Crystal & Symmetry & Theory & Remark & Formation energy [eV per atom] \\
\hline
tetragonal Co$_2$NbGe$_2$ & I4/mmm & GGA-PBEsol & - & -0.25 \\
hexagonal RbKNaBi & P6$_3$mc & LDA & - & -0.44 \\
trigonal CaMnWO$_6$ & P312 & r²SCAN & - & -2.55 \\
hexagonal YNiPb & P6$_3$/mmc & r²SCAN & - & -0.47 \\
trigonal SnTiPtSe$_6$ & P$\bar{3}$1c & rev-vdW-DF2 & - & -0.55 \\
In8Al2N8BiSb & Pm & PET-MAD-S 1.6 (machine-learned potential) & - & -0.06 \\
Gd4BiSbN4 & P4/mmm & r²SCAN & - & -0.94 \\
monoclinic Mg$_3$SnSSe$_3$ & Cm & GGA-PBEsol & - & -1.05 \\
monoclinic RuNi$_7$Si$_8$ & Cm & GGA-PBEsol & - & -0.59 \\
Hf3O5 & C2/c & WC & doubtful: it includes the strain energy of another functional's geometry & -3.21 \\
rhombohedral RbPbCl$_3$ & R$\bar{3}$c & MACE-MPA-0 (machine-learned potential) & - & -1.62 \\
VWNb$_2$S$_8$ & Cmmm, no. 65 & AM05 & doubtful: it includes the strain energy of another functional's geometry & -0.65 \\
monoclinic NbWS$_4$ & Cm & r2SCAN+rVV10 & - & -1.12 \\
TiRh2Al & Fm-3m & HSE & - & -1.23 \\
tetragonal Mo$_2$Mn & I4/mmm & HSE & not the ground state; doubtful: it includes the strain energy of another functional's geometry & 0.35 \\
orthorhombic ordered Zn$_{0.5}$Mg$_{0.5}$Se & Pmc2$_1$ & PET-OMAD-S (machine-learned potential) & - & -0.93 \\